Computed values

Formula; Symmetry; Functional; Result
Tl3Pb2NpS6; C2/m; r2SCAN+rVV10; "electron DOS mass mde 4.7 m0; electron effective density of states (Nc) at room temperature 2.5e+20 cm^-3; E(next same-spin CB) − E(lowest CB) 0.05 eV; effective mass of a hole (m*h) 3.8 m0; hole density-of-states effective mass 5.8 m0; VB effective density of states at room temperature 3.5e+20 cm^-3"
freieslebenite (AgPbS3Sb); -; DFT (r2SCAN); "electron DOS mass mde 0.81 m0; electron effective density of states (Nc) at room temperature 1.8e+19 cm^-3; energy separation between the two lowest conduction bands 0.17 eV; effective mass of a hole (m*h) 1.4 m0; hole density-of-states effective mass 2.7 m0; VB effective density of states at room temperature 1.1e+20 cm^-3"
C12H11BrN2O2S; P-1, triclinic; r2SCAN+rVV10; "electron DOS mass mde 7.1 m0; electron effective density of states (Nc) at room temperature 4.8e+20 cm^-3; energy separation between the two lowest conduction bands 0.18 eV; effective mass of a hole (m*h) 3.7 m0; hole density-of-states effective mass 6.1 m0; VB effective density of states at room temperature 3.8e+20 cm^-3"
NaPt(SO4)2; C2/m; DFT (r2SCAN); "electron DOS mass mde 7.4 m0; electron effective density of states (Nc) at room temperature 5.1e+20 cm^-3; E(next same-spin CB) − E(lowest CB) 0.17 eV; effective mass of a hole (m*h) 9.0 m0; hole density-of-states effective mass 9.4 m0; VB effective density of states at room temperature 7.2e+20 cm^-3"
GaMn2O6Zn; P1, triclinic; r2SCAN+U; "electron DOS mass mde 1.1 m0; electron effective density of states (Nc) at room temperature 3e+19 cm^-3; E(next same-spin CB) − E(lowest CB) 1.18 eV; separation between the spin-up and spin-down conduction band minima 2.00 eV; effective mass of a hole (m*h) 1.1 m0; hole density-of-states effective mass 0.91 m0"
Br6CeMn; P-31m, trigonal; r2SCAN+U+rVV10; "electron DOS mass mde 26 m0; electron effective density of states (Nc) at room temperature 3.4e+21 cm^-3; E(next same-spin CB) − E(lowest CB) 0.08 eV; separation between the spin-up and spin-down conduction band minima 0.04 eV; effective mass of a hole (m*h) 3.5 m0; hole density-of-states effective mass 7.8 m0"
CoO2Rb3; Pnma, orthorhombic; DFT (r2SCAN); "electron DOS mass mde 3.3 m0; electron effective density of states (Nc) at room temperature 1.5e+20 cm^-3; E(next same-spin CB) − E(lowest CB) 0.00 eV; hole density-of-states effective mass 31 m0; VB effective density of states at room temperature 4.3e+21 cm^-3; ΔE to next VB (same spin) 0.00 eV"
Cl6PbPt; R-3m, rhombohedral; r2SCAN+rVV10; "electron DOS mass mde 1.4 m0; electron effective density of states (Nc) at room temperature 4.2e+19 cm^-3; energy separation between the two lowest conduction bands 0.00 eV; effective mass of a hole (m*h) 3.1 m0; hole density-of-states effective mass 10 m0; VB effective density of states at room temperature 8.5e+20 cm^-3"
CsBaPuCl6; P-31c; r2SCAN+rVV10; "electron DOS mass mde 18 m0; electron effective density of states (Nc) at room temperature 1.9e+21 cm^-3; E(next same-spin CB) − E(lowest CB) 0.00 eV; separation between the spin-up and spin-down conduction band minima 1.64 eV; hole density-of-states effective mass 23 m0; VB effective density of states at room temperature 2.7e+21 cm^-3"
K2PaRbS4; P2/m, monoclinic; r2SCAN+rVV10; "electron DOS mass mde 15 m0; electron effective density of states (Nc) at room temperature 1.5e+21 cm^-3; energy separation between the two lowest conduction bands 0.01 eV; effective mass of a hole (m*h) 1.3 m0; hole density-of-states effective mass 1.3 m0; VB effective density of states at room temperature 3.5e+19 cm^-3"
Li3Fe2(AsO4)3; P21/c; r2SCAN+U; "electron DOS mass mde 12 m0; electron effective density of states (Nc) at room temperature 1.1e+21 cm^-3; E(next same-spin CB) − E(lowest CB) 0.00 eV; separation between the spin-up and spin-down conduction band minima 0.10 eV; effective mass of a hole (m*h) 8.5 m0; hole density-of-states effective mass 8.4 m0"
CeCl2H; P63/mmc, hexagonal; r2SCAN+rVV10; "electron DOS mass mde 15 m0; electron effective density of states (Nc) at room temperature 1.4e+21 cm^-3; E(next same-spin CB) − E(lowest CB) 0.00 eV; effective mass of a hole (m*h) 43 m0; hole density-of-states effective mass 20 m0; VB effective density of states at room temperature 2.3e+21 cm^-3"
C16H16N2; Cc; r2SCAN+rVV10; "electron DOS mass mde 2.3 m0; electron effective density of states (Nc) at room temperature 8.5e+19 cm^-3; energy separation between the two lowest conduction bands 0.04 eV; effective mass of a hole (m*h) 7.4 m0; hole density-of-states effective mass 11 m0; VB effective density of states at room temperature 9.6e+20 cm^-3"
AgF4Fe; Cmcm, orthorhombic; r2SCAN+U; "electron DOS mass mde 37 m0; electron effective density of states (Nc) at room temperature 5.6e+21 cm^-3; E(next same-spin CB) − E(lowest CB) 0.00 eV; effective mass of a hole (m*h) 8.2 m0; hole density-of-states effective mass 7.7 m0; VB effective density of states at room temperature 5.4e+20 cm^-3"
GaI4KNa2; P2/m, monoclinic; r2SCAN+rVV10; "electron DOS mass mde 0.71 m0; electron effective density of states (Nc) at room temperature 1.5e+19 cm^-3; energy separation between the two lowest conduction bands 0.64 eV; effective mass of a hole (m*h) 1.5 m0; hole density-of-states effective mass 4.0 m0; VB effective density of states at room temperature 2e+20 cm^-3"
LaO9P3; C2221, orthorhombic; DFT (r2SCAN); "electron DOS mass mde 16 m0; electron effective density of states (Nc) at room temperature 1.6e+21 cm^-3; energy separation between the two lowest conduction bands 0.01 eV; effective mass of a hole (m*h) 3.6 m0; hole density-of-states effective mass 8.7 m0; VB effective density of states at room temperature 6.5e+20 cm^-3"